According to r²SCAN+U, copper manganese palladium oxide (CuMnPdO4) in Imma, #74 has a m_h* (∥ c) of 2.3 m_0, a hole effective mass along the a axis of 3.5 m_0 and a hole effective mass along [010] of 3.6 m_0. At the DFT (r2SCAN) level, Ca2B5 in C2/c shows an average QTAIM atomic volume of Ca of 14.4 Å³ and an average QTAIM atomic volume of B of 12.6 Å³. According to r²SCAN+rVV10, intermetallic BaSr2Cu in Cmcm, #63 has a distance between the nearest barium and copper atoms of 3.21 Å and a distance between the nearest strontium and copper atoms of 3.22 Å. According to DFT (r2SCAN), intermetallic HfRh3 in Pm-3m, #221 has a formation enthalpy of -0.78 eV per atom. According to r²SCAN+rVV10, YTe2 in Immm has an average QTAIM atomic volume of Y of 16.2 Å³ and an average QTAIM atomic volume of Te of 37.5 Å³. According to r²SCAN+rVV10, Ba3OSeS in P21/m, #11 has a number of electrons in occupied 3p states per S atom of 5.4 and a centroid of the occupied S 3p PDOS (E_VBM = 0) of -1.11 eV. At the DFT (r2SCAN) level, Y3SeS2 in Immm, #71 shows a real part of the dielectric function at 633 nm of -7.0 and an imaginary part of the dielectric function at 633 nm of 2.2. According to DFT (r2SCAN), intermetallic Sc3AgZn2 in P4/mmm, #123 has an average QTAIM atomic volume of Sc of 12.3 Å³, an average QTAIM atomic volume of Ag of 27.5 Å³ and an average QTAIM atomic volume of Zn of 24.7 Å³.